Simulation summary

Task: estimate the PET-OMat-S (machine-learned potential) result for ordered Mg$_{0.25}$Cd$_{0.75}$Te (space group No. 8) ((010) plane strained biaxially by +1.2%).
Answer: energy difference ΔE with respect to the unstrained lattice 1.737 meV per atom and average in-plane stress (tensile positive) 0.641 GPa

Task: estimate the DFT (PBEsol) result for ScCu$_{2}$InO$_{4}$ (space group No. 12) (-0.75% axial strain in the [001] direction).
Answer: energy difference ΔE with respect to the unstrained lattice 0.376 meV per atom and uniaxial stress (tension positive) -1.008 GPa

Q: What does r2SCAN meta-GGA give for Ga$_{2}$AlAs$_{3}$ (space group No. 156) ((0001) plane strained biaxially by +1.6%)?
A: The energy difference ΔE with respect to the unstrained lattice is 6.169 meV per atom and the average in-plane stress (tensile positive) is 2.574 GPa.

Q: What does SCAN give for Ga$_{2}$NP (space group No. 115) (-3.6% axial strain along [100] at fixed cross-section)?
A: The energy difference ΔE with respect to the unstrained lattice is 14.51 meV per atom and the uniaxial stress (tension positive) is -9.459 GPa.

Task: estimate the DFT (PBEsol) result for ordered Sn$_{0.25}$Ge$_{0.75}$Se (space group No. 12) ((001) plane strained biaxially by +0.5%).
Answer: energy difference ΔE with respect to the unstrained lattice 0.403 meV per atom and average in-plane stress (tensile positive) 0.643 GPa

Q: What does PET-MAD-S 1.6 (machine-learned potential) give for GaBO2S (space group Ima2) (+2.4% shear strain between [010] and [001])?
A: The energy difference ΔE with respect to the unstrained lattice is 0.645 meV per atom and the shear stress is 0.614 GPa.

Task: estimate the PET-OMat-S (machine-learned potential) result for petedunnite (CaZnSi2O6) (space group C2/c) (+1.5% shear strain between [100] and [010]).
Answer: energy difference ΔE with respect to the unstrained lattice 0.359 meV per atom and shear stress 0.642 GPa

Task: estimate the revPBE result for cubic barium metastannate (space group No. 221) (-1.5% axial strain in the [001] direction) (remark: doubtful: it includes the strain energy of another functional's geometry).
Answer: energy difference ΔE with respect to the unstrained lattice 3.445 meV per atom

Task: estimate the DFT (PBE) result for rhombohedral barium titanium oxide (space group No. 160) ((0001) plane strained biaxially by +3%, remaining dimensions unchanged).
Answer: energy difference ΔE with respect to the unstrained lattice 18.82 meV per atom and average in-plane stress (tensile positive) 6.685 GPa

Q: What does PET-OMAD-S (machine-learned potential) give for a sheet of Bi2BrICl4 (+1.5% biaxial strain in its plane)?
A: The energy difference ΔE with respect to the unstrained lattice is 1.171 meV per atom and the mean in-plane 2D stress (positive = tensile) is 0.225 N/m.

Q: What does PET-OMAD-S (machine-learned potential) give for bcc columbium ((001) plane strained biaxially by +0.75%)?
A: The energy difference ΔE with respect to the unstrained lattice is 0.989 meV per atom and the average in-plane stress (tensile positive) is 1.200 GPa.

Q: What does PET-OMAD-S (machine-learned potential) give for cubic tricesium antimonide ((110) plane strained biaxially by +2.4%)?
A: The energy difference ΔE with respect to the unstrained lattice is 2.209 meV per atom and the average in-plane stress (tensile positive) is 0.452 GPa.

Q: What does MACE-MPA-0 (machine-learned potential) give for SiGe7 (space group P-43m) (+2% biaxial strain in the (110) plane)?
A: The energy difference ΔE with respect to the unstrained lattice is 8.576 meV per atom and the average in-plane stress (tensile positive) is 2.889 GPa.

Q: What does CHGNet 0.3.0 (machine-learned potential) give for MgZn5Se6 (space group P3m1) (+0.8% biaxial strain in the (10-10) plane)?
A: The energy difference ΔE with respect to the unstrained lattice is 0.520 meV per atom and the average in-plane stress (tensile positive) is 0.427 GPa.

Q: What does SevenNet-l3i5 (machine-learned potential) give for tantalum(III) nitride (space group No. 194) ((11-20) plane strained biaxially by -1.5%)?
A: The energy difference ΔE with respect to the unstrained lattice is 8.346 meV per atom and the average in-plane stress (tensile positive) is -8.158 GPa.

Task: estimate the DFT (PBEsol) result for In2Ga2SeTe3 (space group Fmm2) (+2.4% biaxial strain in the (001) plane).
Answer: energy difference ΔE with respect to the unstrained lattice 5.869 meV per atom and average in-plane stress (tensile positive) 1.462 GPa

Q: What does DFT (PBEsol) give for ordered In$_{0.6}$Ga$_{0.4}$P$_{0.6}$As$_{0.4}$ (space group No. 44) ((001) plane strained biaxially by -0.5%)?
A: The energy difference ΔE with respect to the unstrained lattice is 0.402 meV per atom and the average in-plane stress (tensile positive) is -0.490 GPa.

Task: estimate the PET-OMAD-S (machine-learned potential) result for a sheet of W2SeTe3 (-0.75% biaxial strain in its plane).
Answer: energy difference ΔE with respect to the unstrained lattice 1.563 meV per atom and mean in-plane 2D stress (positive = tensile) -0.986 N/m

Task: estimate the DFT-LDA result for BaPbZr$_{2}$O$_{6}$ (space group No. 25) ((001) plane strained biaxially by -1.5%).
Answer: energy difference ΔE with respect to the unstrained lattice 5.949 meV per atom and average in-plane stress (tensile positive) -4.307 GPa

Task: estimate the PET-MAD-S 1.6 (machine-learned potential) result for lanthanum(III) oxide (space group No. 164) ((10-10) plane strained biaxially by -1.2%).
Answer: energy difference ΔE with respect to the unstrained lattice 1.476 meV per atom and average in-plane stress (tensile positive) -1.291 GPa

Task: estimate the PW91 result for CrBiMoSb$_{3}$ (space group No. 6) (+2.4% axial strain along [100] at fixed cross-section) (remark: doubtful).
Answer: energy difference ΔE with respect to the unstrained lattice 5.483 meV per atom and uniaxial stress (tension positive) 2.846 GPa

Q: What does PET-OMat-S (machine-learned potential) give for Cd$_{5}$Sn (space group No. 155) ((0001) plane strained biaxially by +1%)?
A: The energy difference ΔE with respect to the unstrained lattice is 0.755 meV per atom and the average in-plane stress (tensile positive) is 0.446 GPa.

Task: estimate the MACE-MPA-0 (machine-learned potential) result for a sheet of SnBiSbTe$_{4}$ (-1.5% in-plane biaxial strain).
Answer: energy difference ΔE with respect to the unstrained lattice 2.798 meV per atom and mean in-plane 2D stress (positive = tensile) -1.268 N/m

Task: estimate the MACE-MPA-0+D3(BJ) (machine-learned potential) result for Ti3AlN (space group Pm-3m) (-3% uniaxial strain along [110]).
Answer: energy difference ΔE with respect to the unstrained lattice 10.96 meV per atom and uniaxial stress (tension positive) -8.868 GPa

Task: estimate the PW91 result for a sheet of nickel(IV) oxide (+1.5% in-plane biaxial strain).
Answer: energy difference ΔE with respect to the unstrained lattice 5.137 meV per atom and mean in-plane 2D stress (positive = tensile) 2.518 N/m

Q: What does MACE-MPA-0 (machine-learned potential) give for CoNiSi$_{4}$ (space group No. 141) (+1.6% axial strain in the [110] direction)?
A: The energy difference ΔE with respect to the unstrained lattice is 1.981 meV per atom and the uniaxial stress (tension positive) is 3.013 GPa.

Q: What does DFT (PBEsol) give for NaBiZr$_{2}$O$_{6}$ (space group No. 146) ((10-10) plane strained biaxially by -2%)?
A: The energy difference ΔE with respect to the unstrained lattice is 6.869 meV per atom and the average in-plane stress (tensile positive) is -4.128 GPa.

Task: estimate the PET-MAD-S 1.6 (machine-learned potential) result for HfTi$_{2}$Nb$_{2}$N$_{5}$ (space group No. 166) (-1.2% axial strain in the [11-20] direction).
Answer: energy difference ΔE with respect to the unstrained lattice 1.240 meV per atom and uniaxial stress (tension positive) -3.111 GPa

Task: estimate the PET-OMAD-S (machine-learned potential) result for YSc2AlN4 (space group Cm) (+1.5% biaxial strain in the (100) plane, other dimensions held).
Answer: energy difference ΔE with respect to the unstrained lattice 6.927 meV per atom and average in-plane stress (tensile positive) 6.381 GPa

Task: estimate the PET-OMat-S (machine-learned potential) result for ZrSn$_{3}$S$_{8}$ (space group No. 166) (-3% axial strain in the [0001] direction).
Answer: energy difference ΔE with respect to the unstrained lattice 5.069 meV per atom and uniaxial stress (tension positive) -2.221 GPa

Task: estimate the DFT (PBEsol) result for KSn2AsBr2 (space group P-6m2) (+3.6% shear strain between [0001] and [11-20]).
Answer: energy difference ΔE with respect to the unstrained lattice 2.270 meV per atom and shear stress 0.673 GPa

Task: estimate the MACE-MPA-0 (machine-learned potential) result for silicon(IV) oxide (space group No. 180) ((10-10) plane strained biaxially by +1.5%).
Answer: energy difference ΔE with respect to the unstrained lattice 4.210 meV per atom and average in-plane stress (tensile positive) 3.208 GPa